Simulation summary

CoCuSn₂Zr₂ (I4̄2d) (double counting: fixed, bands: pbesol, kelvin: 600) was studied in PBEsol+DMFT at 600 K with a fixed double counting, paramagnetic, where its charge gap of the paramagnetic DMFT solution equals 0.3 eV, its DMFT persistent local moment equals 0.04 μ_B and its instantaneous on-site magnetic moment m_inst (DMFT) equals 1.399 μ_B. Within PBEsol+DMFT at 600 K with a fixed double counting, paramagnetic, B₄Mn (Pnnm) is found to have a charge gap of the paramagnetic DMFT solution of 0.0 eV, a correlation-induced mass enhancement calculated with DMFT of 1.94, an electronic specific heat coefficient γ per formula unit from dynamical mean-field theory of 9.6 mJ/(mol K²), an instantaneous on-site magnetic moment m_inst (DMFT) of 1.803 μ_B and a DMFT persistent local moment of 0.46 μ_B. Within r2SCAN+DMFT at 600 K with a fixed double counting, paramagnetic, VCr2C2 (Cmc21) (double counting: fixed, bands: r2scan, kelvin: 600) is found to have a charge gap of the paramagnetic DMFT solution of 0.0 eV, a correlation-induced mass enhancement calculated with DMFT of 1.28, an electronic specific heat coefficient γ per formula unit from dynamical mean-field theory of 12.6 mJ/(mol K²), a DMFT persistent local moment of 0.25 μ_B and an instantaneous on-site magnetic moment m_inst (DMFT) of 1.927 μ_B. N₂Ti₄Zn (Cmcm) was studied in PBEsol+DMFT at 600 K with a fixed double counting, paramagnetic, where its charge gap of the paramagnetic DMFT solution equals 0.0 eV, its correlation-induced mass enhancement calculated with DMFT equals 1.18, its electronic specific heat coefficient γ per formula unit from dynamical mean-field theory equals 6.7 mJ/(mol K²), its maximum DMFT instantaneous local moment √⟨m_z²⟩ equals 1.60 μ_B and its largest long-lived local moment of the paramagnet along a single axis from dynamical mean-field theory equals 0.11 μ_B. Mn2RuGe (F-43m) was studied in r2SCAN+DMFT at 600 K with a fixed double counting, paramagnetic, where its charge gap of the paramagnetic DMFT solution equals 0.0 eV, its maximum DMFT instantaneous local moment √⟨m_z²⟩ equals 3.22 μ_B and its DMFT persistent local moment equals 2.91 μ_B. GaMn₅ (Cmmm) was studied in r2SCAN+DMFT at 600 K with a fixed double counting, paramagnetic, where its charge gap of the paramagnetic DMFT solution equals 0.0 eV, its maximum DMFT instantaneous local moment √⟨m_z²⟩ equals 3.44 μ_B and its largest long-lived local moment of the paramagnet along a single axis from dynamical mean-field theory equals 3.18 μ_B. CoSnY (Pnma) was studied in PBEsol+DMFT at 600 K with a fixed double counting, paramagnetic, where its charge gap of the paramagnetic DMFT solution equals 0.0 eV, its correlation-induced mass enhancement calculated with DMFT equals 1.53, its electronic specific heat coefficient γ per formula unit from dynamical mean-field theory equals 9.9 mJ/(mol K²), its instantaneous on-site magnetic moment m_inst (DMFT) equals 1.495 μ_B and its DMFT persistent local moment equals 0.41 μ_B. Within PBEsol+DMFT at 600 K with a fixed double counting, paramagnetic, NbNiAs (Pnma) (double counting: fixed, bands: pbesol, kelvin: 600) is found to have a charge gap of the paramagnetic DMFT solution of 0.0 eV, a correlation-induced mass enhancement calculated with DMFT of 1.18, an electronic specific heat coefficient γ per formula unit from dynamical mean-field theory of 1.0 mJ/(mol K²), a largest long-lived local moment of the paramagnet along a single axis from dynamical mean-field theory of 0.02 μ_B and a maximum DMFT instantaneous local moment √⟨m_z²⟩ of 1.72 μ_B.